{"compound": "AgErTe2", "space_group": "P-42_1m", "system": "at 2 GPa", "method": "CHGNet 0.3.0 (machine-learned potential)", "remark": "doubtful: it relaxed to a cell whose proportions differ from the given one's by over 8%", "volume [Å³ per atom]": 28.6}